DFT results

| compound | space group | functional | mean electron effective mass [electron masses] |
|---|---|---|---|
| Cs2AuI | R3m | SCAN+rVV10 | 0.41 |
| AuCuHgSiS4 | I-4 | DFT-r2SCAN | 0.11 |
| Nb2MoO8 | P1 | DFT (LDA) | 0.75 |
| KNaO6At2 | R3 | TASK | 0.42 |
| Mg3ZnSn2O8 | R-3m | v2-sregTM | 0.26 |
| AgAlSe2O8 | C2/m | DFT-r2SCAN | 0.46 |
| Ca2SnGeTe4 | P2/m | DFT (LDA) | 0.18 |
| Cs4Mg2Cd2AsP3 | Fmm2 | DFT-r2SCAN | 0.27 |